## InTe [Pm-3m]
PET-MAD-S 1.6 (machine-learned potential) results
formation energy per atom: -0.12 eV/atom
expt.: InTe (I4/mcm): formation enthalpy -17.2 kcal/mol (298 K)